DFT results

Formula & Symmetry & System & Theory & Remark & Result & observed \\
\hline
Pd$_{2}$AgSn & P4/mmm, No. 123 & - & LDA & - & near-Fermi-level density of states (DOS, window half-width ≈ 0.2 eV) 0.409 states/eV per atom & - \\
La$_{4}$Au$_{3}$Li & P4/mmm, No. 123 & - & vdW-DF3-opt1 & - & near-Fermi-level density of states (DOS, window half-width ≈ 0.2 eV) 1.008 states/eV per atom & - \\
TaZr$_{2}$TiN$_{4}$ & Pmm2, No. 25 & using the HfZr$_{2}$TiN$_{4}$ cell parameters & HSE06 & - & near-Fermi-level density of states (DOS, window half-width ≈ 0.2 eV) 0.318 states/eV per atom & - \\
Pb$_{5}$C$_{2}$Ge$_{2}$Sn & R3m, No. 160 & - & HSE06 & - & near-Fermi-level density of states (DOS, window half-width ≈ 0.2 eV) 0.346 states/eV per atom & - \\
NbCu3 & I4/mmm & - & HSEsol & - & near-Fermi-level density of states (DOS, window half-width ≈ 0.2 eV) 0.243 states/eV per atom; Fermi-surface average of v$_{F}$ 5.777 10⁵ m/s & - \\
YZrBi & I4/mmm, No. 139 & using the ScZrBi cell parameters & r²SCAN+SOC & - & near-Fermi-level density of states (DOS, window half-width ≈ 0.2 eV) 0.854 states/eV per atom & - \\
Hf$_{3}$Ni & P4/mmm, No. 123 & - & OFR2 & - & near-Fermi-level density of states (DOS, window half-width ≈ 0.2 eV) 0.960 states/eV per atom; Fermi-surface average of v$_{F}$ 2.944 10⁵ m/s & - \\
Hf2TaCN2 & I4mm & on the lattice of Hf2ZrCN2 & LDA (VWN) & - & near-Fermi-level density of states (DOS, window half-width ≈ 0.2 eV) 0.286 states/eV per atom & - \\
Nb$_{5}$Mo$_{3}$ & P4/mmm, No. 123 & +2% biaxial strain in (100), no Poisson relaxation & OFR2 & - & near-Fermi-level density of states (DOS, window half-width ≈ 0.2 eV) 0.885 states/eV per atom & - \\
Y2TiNbGe2 & P-4m2 & - & r2SCAN & doubtful: two programs disagree under PBEsol & near-Fermi-level density of states (DOS, window half-width ≈ 0.2 eV) 0.576 states/eV per atom & - \\
Ca3Mn2O5 & Immm & - & HSE06 & - & near-Fermi-level density of states (DOS, window half-width ≈ 0.2 eV) 0.093 states/eV per atom; spin polarisation of the electronic states near the Fermi level 19.60 %; largest local magnetic moment (spin contribution) 3.225 μB & - \\
HfV$_{3}$N$_{2}$ & Amm2, No. 38 & using the HfZr$_{3}$N$_{2}$ cell parameters & AM05 & - & near-Fermi-level density of states (DOS, window half-width ≈ 0.2 eV) 1.068 states/eV per atom; spin polarisation of the electronic states near the Fermi level -1.60 %; largest local magnetic moment (spin contribution) 1.382 μB & - \\
MnS$_{2}$ & R$\bar{3}$m, No. 166 & - & rVV10+SOC & - & near-Fermi-level density of states (DOS, window half-width ≈ 0.2 eV) 0.310 states/eV per atom; largest local magnetic moment (spin contribution) 2.861 μB; maximum on-site orbital magnetic moment (absolute value) 0.001 μB & MnS2 (Pa-3): ordered moment = 5 μB (for Mn, 4.2 K) \\
CrIr3 & Pm-3m & -0.75% biaxial strain in the (110) plane & r2SCAN & - & near-Fermi-level density of states (DOS, window half-width ≈ 0.2 eV) 0.651 states/eV per atom; Fermi-surface average of v$_{F}$ 6.046 10⁵ m/s; spin polarisation of the electronic states near the Fermi level 41.61 %; largest local magnetic moment (spin contribution) 2.362 μB; total energy per atom referenced to zero strain 3.546 meV/atom; average in-plane normal stress (+ tensile, − compressive) -5.615 GPa & - \\
MoCu$_{2}$Al & P6$_{3}$/mmc, No. 194 & - & LDA & - & near-Fermi-level density of states (DOS, window half-width ≈ 0.2 eV) 1.147 states/eV per atom; spin polarisation of the electronic states near the Fermi level 2.35 %; largest local magnetic moment (spin contribution) 0.072 μB & - \\
C54 TiSi2 & Fddd & +1.6% biaxial strain in the (100) plane & HSE06 & - & near-Fermi-level density of states (DOS, window half-width ≈ 0.2 eV) 0.298 states/eV per atom & - \\